Simulation summary

* NH3* → NH2* + H* step on ruthenium(10-15) carrying 1.2 preadsorbed 1,3-cyclohexadiene (chd) molecules per nm², 1.69 nm² cell, chd: 1,3-cyclohexadiene: harmonic transition-state theory on optB88-vdW//rev-vdW-DF2 (remark: the same calculation in rev-vdW-DF2 missed its lab check on clean surfaces' barriers; any barrier to entering the layer is left out) log₁₀ of the reaction probability per gas-surface collision at 300 °C, without blocking by the layer -1.7